First-principles data

NbAu2 (space group P6/mmm, hexagonal), Mn on the Nb site, on 1 of 9 sublattice sites
functional: HSE12s
remark: doubtful
net μ_spin per cell: 4.847 μ_B

CdI2-type SnSe2, Bi on the Se site, on 1 of 18 sublattice sites
functional: vdW-DF3-opt2
remark: doubtful: it includes the strain energy of another functional's geometry
substitution energy E_sub: 1.41 eV

Al2PSb (space group Pmc2_1, orthorhombic), Pb on the Al site (site 2 of 2), on 1 of 16 sublattice sites
functional: WC
calculated width of the largest electronic gap close to EF: 0.276 eV
calculated energy separation between the highest filled and lowest empty states: 0.000 eV

Hf7ZrV6Fe6W4 (space group R3m, rhombohedral)
functional: DFT (r2SCAN)
density of states within about 0.4 eV of the Fermi energy: 0.977 states/eV per atom
electron spin polarization in an energy window around EF: 16.20 %
highest spin moment of any atom: 2.389 μ_B
energy relative to the composition-weighted average of Zr4V3Fe3W2 and Hf4V3Fe3W2 in their R-3m forms: -0.471 meV/atom

Co3Si, (100)-cut slab, thickness ≈ 8 Å
functional: DFT (PBEsol)
density of states within about 0.2 eV of the Fermi energy: 1.176 states/eV per atom
electron spin polarization in an energy window around EF: -56.10 %
highest spin moment of any atom: 1.340 μ_B

Sc3GaO (space group P63/mmc), (10-10) surface, 5.3 Å film
functional: hybrid DFT (HSE06)
remark: doubtful: it includes the strain energy of another functional's geometry
surface energy σ: 1.25 J m⁻²

Pu4O4I3Cl (space group I4mm, tetragonal)
functional: hybrid DFT (HSE06)
highest spin moment of any atom: 4.335 μ_B

Ir3RhAl4 (100) (space group I4/mmm, tetragonal), film 10.6 angstroms in thickness
functional: hybrid DFT (HSE06)
work function φ: 5.14 eV